{"formula": "α-quartz GeO2", "sg": "P3121", "case": "Al on Ge's site next to N on O's site, charge +1, spin 1/2, about C1 symmetry, nucleus: Ge with 3 O at 1.72 to 1.77 Å and 1 N at 1.92 Å, 1.92 Å from the atom with the most spin", "xc": "PBEsol on HSE06 geometries", "remark": "the isotropic part lacks core polarization", "isotropic ⁷³Ge hyperfine coupling a [MHz]": 7.92, "axial ⁷³Ge hyperfine coupling b (A∥ = a + 2b) [MHz]": 0.55}
{"formula": "Ge", "case": "interstitial Zn (Zn_{i}), at the measured lattice, charge +1, spin 1/2, about Td symmetry, nucleus: Ge with 4 Ge at 2.44 to 2.45 Å, 5.02 Å from the atom with the most spin, mean of 4 alike", "xc": "PBEsol on HSE06 geometries", "remark": "probably depends on the cell's size; the isotropic part lacks core polarization", "isotropic ⁷³Ge hyperfine coupling a [MHz]": -30.5, "axial ⁷³Ge hyperfine coupling b (A∥ = a + 2b) [MHz]": -2.28}